Q: What does r2SCAN+rVV10 give for the (001) surface of CaRuO3 (Pnma) (5.3 Å film)?
A: The density of states within about 0.2 eV of the Fermi energy is 0.260 states/eV per atom and the spin polarisation of the electronic states near the Fermi level is -99.97 %.

Q: What does r2SCAN meta-GGA give for the (110) surface of ScZrZn2 (P4/mmm) (9.2 Å film)?
A: The density of states within about 0.2 eV of the Fermi energy is 0.832 states/eV per atom.

Task: estimate the HSE06 hybrid DFT result for the (010) surface of TaNb5Ru6 (Immm) (10.3 Å film).
Answer: density of states within about 0.2 eV of the Fermi energy 0.430 states/eV per atom

Q: What does TM give for the (010) Mg3PdAu surface (Cmcm) (7.9 Å film) (remark: doubtful)?
A: The density of states within about 0.2 eV of the Fermi energy is 0.298 states/eV per atom.

Q: What does DFT (PBEsol) give for a film, in (100) orientation, of Ni2InSn2 (about 9 Å thick ({100} on the underlying tetragonal axes))?
A: The density of states within about 0.2 eV of the Fermi energy is 0.456 states/eV per atom.

Task: estimate the BEEF-vdW result for the (110) Pd8SnSb2 surface (C2/m) (7.8 Å film).
Answer: density of states within about 0.2 eV of the Fermi energy 0.555 states/eV per atom

Task: estimate the HISS result for Ca5Pd4Ag (P4/mmm).
Answer: density of states within about 0.2 eV of the Fermi energy 0.281 states/eV per atom

Task: estimate the r2SCAN meta-GGA result for the (10-10) surface of TiCu3 (P63/mmc) (9.2 Å film).
Answer: density of states within about 0.2 eV of the Fermi energy 0.633 states/eV per atom

Task: estimate the r2SCAN meta-GGA result for the (001) surface of ZrAu (P4/nmm) (12.6 Å film).
Answer: density of states within about 0.2 eV of the Fermi energy 0.685 states/eV per atom

Task: estimate the optB88-vdW result for the (110) WPt2Ni2 surface (C2/m) (9.5 Å film).
Answer: density of states within about 0.2 eV of the Fermi energy 0.856 states/eV per atom

Q: What does DFT (PBEsol) give for the (10-10) surface of Mg2Si (P-62m) (12.2 Å film)?
A: The density of states within about 0.2 eV of the Fermi energy is 0.287 states/eV per atom.

Q: What does DFT-LDA give for the (0001) Ta4Mo surface (R-3m) (14.1 Å film)?
A: The density of states within about 0.2 eV of the Fermi energy is 1.256 states/eV per atom.

Task: estimate the HSE06 hybrid DFT result for the (100) surface of TiTa2NbC4 (I-4m2) (8.8 Å film).
Answer: density of states within about 0.2 eV of the Fermi energy 0.235 states/eV per atom

Q: What does r2SCAN+SOC give for the (0001) Hf6In2N surface (P-3m1) (15.3 Å film)?
A: The density of states within about 0.2 eV of the Fermi energy is 1.026 states/eV per atom.

Task: estimate the r2SCAN meta-GGA result for the (110) V2Ir3Zn surface (P4/mmm) (7.9 Å film).
Answer: density of states within about 0.2 eV of the Fermi energy 0.958 states/eV per atom

Task: estimate the HSE06 hybrid DFT result for the (110) surface of Fr2NbBr6 (Fm-3m) (11.4 Å film).
Answer: density of states within about 0.2 eV of the Fermi energy 0.590 states/eV per atom